| formula | symmetry | method | magnetic moment per atom [μB per atom] |
|---|---|---|---|
| Tl3CrF6 | Fm-3m | r2SCAN | 0.30 |
| vanadium niobium tantalum oxide (VNb₂TaO₈) | #35 | LDA | 0.24 |
| lead titanium hafnium oxide (PbTi₂HfO₆) | #155 | PW91 | 0.17 |
| hafnium ruthenium vanadium nitride (Hf₂Ru₂VN₅) | #139 | PW91 | 0.08 |
| calcium manganese sulfide (CaMn₂S₃) | #164 | r2SCAN | 1.67 |
| antiperovskite MgCo3C | Pm-3m | LDA | 0.18 |
| Fe2Pd | P-6m2 | PBE | 1.94 |
| silver cadmium manganese chloride (Ag₂CdMnCl₆) | #146 | PBEsol | 0.50 |